formula & symmetry & case & theory & remark & heat of solution at saturation [eV] & change of volume [Å³ per solute atom] \\
\hline
ε-FeSi & P213 & dilute Au solute & r²SCAN & it replaces Fe & 1.64 & 8.6 \\